Computed values

Crystal & Space group & Case & Functional & Remark & Result \\
\hline
Pt$_3$Cu$_2$In(010) slab & Cmmm, orthorhombic & 6.0 Å thick & r²SCAN & - & mean distance to the nearest neighbour 2.609 Å; distance between the film's outermost nuclei 4.493 Å; shortest distance between two atoms 2.535 Å \\
SrLaO4 & Cm & (010) surface, 6.1 Å film & r²SCAN & - & mean distance to the nearest neighbour 1.966 Å; distance between the film's outermost nuclei 4.130 Å; shortest distance between two atoms 1.344 Å \\
Ti4Nb2Mo & - & (001) film, about 12 Å thick ({11-20} on the underlying hexagonal axes), with Cr for the outermost Nb & PBEsol & - & mean distance to the nearest neighbour 2.476 Å; height between the outermost atoms 10.05 Å; distance from a replaced site to the nearest atom of the rest of the film 2.319 Å \\
monoclinic FeAsO4 & P21/c & (010) surface, 12.2 Å film & r²SCAN & not the ground state & mean distance to the nearest neighbour 1.732 Å; distance between the film's outermost nuclei 11.05 Å; shortest distance between two atoms 1.672 Å \\